Calculated properties

## PbCu2O3 (space group Pmmn)
HSE06, on the structure from r2SCAN+U+rVV10, of the electrons alone, at long wavelengths results
index of refraction: 2.341
refractive index anisotropy (Δn): 0.469

## Ge1 Mn1 O5 Ti1 (space group P-1, triclinic)
HSE06, on the structure from r2SCAN+U, of the electrons alone, at long wavelengths results
index of refraction: 2.038
refractive index anisotropy (Δn): 0.142

## Ba1 Mn4 O12 Sr3 (space group R-3m, rhombohedral)
HSE06, on the structure from r2SCAN+U, of the electrons alone, at long wavelengths results
index of refraction: 2.755
refractive index anisotropy (Δn): 0.003

## N4 Sr1 Ta2 (space group P21, monoclinic)
HSE06, of the electrons alone, at long wavelengths results
index of refraction: 2.285
refractive index anisotropy (Δn): 0.057

## Ba2 Cu2 Gd2 O11 Ti2 (space group Pmc21, orthorhombic)
HSE06, on the structure from r2SCAN+U, of the electrons alone, at long wavelengths results
index of refraction: 2.203
refractive index anisotropy (Δn): 0.129

## O4 Ti1 V1 (space group P-421m, tetragonal)
HSE06, on the structure from r2SCAN+U, of the electrons alone, at long wavelengths results
index of refraction: 2.613
refractive index anisotropy (Δn): 0.043

## ZrO(SeO3) (space group Pnma)
r2SCAN, of the electrons alone, at long wavelengths results
index of refraction: 1.938
refractive index anisotropy (Δn): 0.117

## F7 Mn1 Rb1 Zr1 (space group Cmcm, orthorhombic)
PBEsol+U, of the electrons alone, at long wavelengths results
index of refraction: 1.545
refractive index anisotropy (Δn): 0.015

## O22 Si1 Ti10 (space group C2, monoclinic)
r2SCANh, of the electrons alone, at long wavelengths results
index of refraction: 2.284
refractive index anisotropy (Δn): 0.140

## Ta2V4O9 (space group P-3c1)
HSE06, on the structure from r2SCAN+U, of the electrons alone, at long wavelengths results
index of refraction: 2.592
refractive index anisotropy (Δn): 0.250

## Cs2 O4 Rb1 Ta1 (space group R-3, rhombohedral)
PBE0, of the electrons alone, at long wavelengths results
index of refraction: 1.587
refractive index anisotropy (Δn): 0.014

## Rb4Re2O9 (space group P21)
r2SCAN0, of the electrons alone, at long wavelengths results
index of refraction: 1.572
refractive index anisotropy (Δn): 0.034

## Cr4 Ge1 O18 Ti5 (space group P1, triclinic)
HSE06, on the structure from r2SCAN+U, of the electrons alone, at long wavelengths results
index of refraction: 2.293
refractive index anisotropy (Δn): 0.156

## Ca1 Cu1 N5 Ta2 Zn1 (space group Cc, monoclinic)
HSE06, of the electrons alone, at long wavelengths results
index of refraction: 2.468
refractive index anisotropy (Δn): 0.109

## Ba2 O12 Rb3 Re1 Si1 W1 (space group P-1, triclinic)
r2SCAN0, of the electrons alone, at long wavelengths results
index of refraction: 1.569
refractive index anisotropy (Δn): 0.022

## La4 O12 Ti3 (space group R-3, rhombohedral)
PBEsol, of the electrons alone, at long wavelengths results
index of refraction: 2.470
refractive index anisotropy (Δn): 0.163